Computed values

Ga7InAs8 (Pm) by r2SCAN -> mean distance from the In site to its 4 nearest neighbours 2.609 Å